Crystal & Space group & System & Theory & Result \\
\hline
cubic SnLiNa$_{2}$ & F$\bar{4}$3m & - & r2SCAN, harmonic & lowest zone-center optical phonon frequency from r2SCAN (imaginary modes shown as negative) 112 1/cm; highest zone-centre mode frequency from r²SCAN, neglecting LO–TO splitting 234 1/cm; ω$_{min}$ at cell-doubling q-points (r2SCAN, negative if imaginary) 49 1/cm; softest unstable phonon frequency calculated with the r2SCAN functional (negative, or 0 if there is none) 0 1/cm; maximum phonon frequency (r2SCAN) 252 1/cm; average phonon frequency (r2SCAN) 143 1/cm \\
tetragonal AlTl$_{2}$LiF$_{6}$ & P4/mmm & - & r2SCAN & cell volume per atom 14 Å3/atom \\
LaNiO3 & R-3c & double counting: following, kelvin: 600 & PBEsol+DMFT at 600 K & percentage of magnetic-ion-derived states at the poorer edge of the DMFT gap E$_{g}$, reported as 0 if E$_{g}$ is zero or set by a wide band 0.0 % \\
Pt2Al & P-62m & - & r2SCAN & volumetric mass density 15.33 g/cc; energy above the convex hull of competing phases 128 meV atom⁻¹; cohesive energy (E$_{coh}$) 5.76 eV atom⁻¹; density of states at the Fermi energy 0.41 per eV per atom \\
monoclinic Ti$_{5}$K$_{2}$O$_{8}$N$_{2}$ & C2/m & - & r2SCAN+rVV10 & cell volume per atom 12 Å3/atom \\
hexagonal ZnPdLa & P$\bar{6}$2m & - & r2SCAN & calculated band gap 0.0 eV \\
hexagonal Al$_{3}$NiLu$_{3}$Ge$_{2}$ & P$\bar{6}$2m & - & r2SCAN & volumetric mass density 8.27 g/cc; energy above the convex hull of competing phases -40 meV atom⁻¹; cohesive energy (E$_{coh}$) 4.80 eV atom⁻¹; density of states at the Fermi energy 0.37 per eV per atom \\
monoclinic InSiSe$_{3}$ & P2$_{1}$/c & - & r2SCAN+rVV10 & cell volume per atom 25 Å3/atom \\